Simulation summary

Ba2VO3 [No. 12], on the lattice of Sr2VO3 / r2SCAN / largest spin moment on one atom: 1.974 μB
TiWAl10 [No. 149], +0.5% biaxial strain in the (0001) plane / rVV10 (remark: doubtful) / largest spin moment on one atom: 0.064 μB
Sc4FeCo3 [P4/mmm] / PBEsol+SOC / largest spin moment on one atom: 0.309 μB / largest orbital moment on one atom, in size: 0.029 μB
C4H12Br4FeAs [No. 216], at 2 GPa / LDA / largest spin moment on one atom: 3.521 μB / hole mass (harmonic mean over directions): 0.925 m_e
MnTiF6 [No. 2], -1% biaxial strain in the (010) plane / BLYP / largest spin moment on one atom: 4.511 μB
SrFeRuO6 [No. 149] / MGGAC / largest spin moment on one atom: 2.626 μB
URuGa5 [No. 123] / LDA (remark: not the ground state; doubtful) / largest spin moment on one atom: 0.712 μB
BaVI4 [P2/m], spins up-up-down / rev-vdW-DF2 / largest spin moment on one atom: 2.618 μB / energy relative to the parallel start: -0.910 meV per V atom
RbErS2 [No. 194] / HISS / largest spin moment on one atom: 2.996 μB
VZrPtS6 [No. 156] / sX-LDA / largest spin moment on one atom: 1.655 μB
VSnTeS2Se [No. 8], on the lattice of NbSnTeS2Se / HSE03 / largest spin moment on one atom: 1.570 μB
orthorhombic SrCuO2, +2% uniaxial strain along [010], other dimensions held / HISS / largest spin moment on one atom: 0.769 μB / energy relative to the unstrained cell: 2.857 meV/atom / uniaxial stress, positive in tension: 3.255 GPa
Ta2MnSe4 [No. 12], spins 120° spiral / HSE06 / largest spin moment on one atom: 4.352 μB
NaPrRuH6 [No. 129] / HSEsol / largest spin moment on one atom: 1.908 μB
Y16Ni4Zn3Al [R3m] / PBE / largest spin moment on one atom: 0.000 μB
MgVO3 [No. 148], spins alternating (10-10) planes / r2SCAN-L / largest spin moment on one atom: 0.887 μB
PbCoS2 [P4/nmm], spins ferromagnetic / r2SCAN (remark: doubtful) / largest spin moment on one atom: 1.378 μB
rhombohedral SmOF / HSE06 / largest spin moment on one atom: 4.910 μB
LaNi7O12 [Im-3], at 6 GPa / HSE06 / largest spin moment on one atom: 1.110 μB
Ba3FeSn2O9 [No. 164], at 10 GPa / HSE06 / largest spin moment on one atom: 3.737 μB
SrMnF6 [No. 149], on the lattice of CaMnF6 / PBEsol / largest spin moment on one atom: 2.681 μB / magnetocrystalline anisotropy (positive for an easy axis): -0.003 meV/atom / magnetocrystalline anisotropy per volume (positive for an easy axis): -0.038 MJ/m³
HfZr2VN4 [No. 8], +0.75% uniaxial strain along [100] / HISS / largest spin moment on one atom: 2.046 μB
SrNi4O8 [No. 166] / HSE06 / largest spin moment on one atom: 1.691 μB
Hf2TiO5 [No. 36], at 4 GPa / r2SCAN+D3(BJ) / largest spin moment on one atom: 1.295 μB
BaCaMnO4 [No. 107], on the lattice of BaSrMnO4 / PBEsol+U / largest spin moment on one atom: 3.036 μB
Ca3CoNb2O9 [No. 164] / HSE06 / largest spin moment on one atom: 2.703 μB
BiVF6 [No. 225] / r2SCAN+SOC / largest spin moment on one atom: 1.877 μB / largest orbital moment on one atom, in size: 0.172 μB
HfVZr3S10 [No. 156] / PBE0-1/3 / largest spin moment on one atom: 1.202 μB
CsTiSe2 [No. 15], -1% biaxial strain in the (100) plane / PBEsol / largest spin moment on one atom: 0.814 μB / energy relative to the unstrained cell: 0.910 meV/atom / mean in-plane stress, positive in tension: -0.372 GPa
CuMoO4 [C2/c] / HSE06 / largest spin moment on one atom: 0.770 μB
Li14Mn2O9 [P-3], +2% biaxial strain in the (0001) plane / r2SCAN / largest spin moment on one atom: 3.992 μB / energy relative to the unstrained cell: 3.296 meV/atom / mean in-plane stress, positive in tension: 2.772 GPa
MoBr4 [No. 12], -0.8% uniaxial strain along [001] / LDA / largest spin moment on one atom: 0.000 μB